First-principles data

A (2 0 1)-oriented surface of potassium telluride (K2Te3) [Pnma] (terminated by 2 Te over Te) was studied in r2SCAN+rVV10, where its E_surf equals 0.3 J m⁻².